DFT results

SnWO5 in No. 6 was studied in LAK (remark: doubtful), where its electron effective mass equals 0.47 m_0.

Within RPBE, Sc2GaAlO6 in P-6m2 (at 12 GPa) is found to have an electron effective mass of 0.62 m_0.

Within DFT-PBEsol, GeSiN2O in No. 8 (-0.75% biaxial strain in the (100) plane) is found to have an electron effective mass of 0.41 m_0.

Within TPSS, Ba3ZrTi2O9 in Amm2 is found to have an electron effective mass of 0.80 m_0.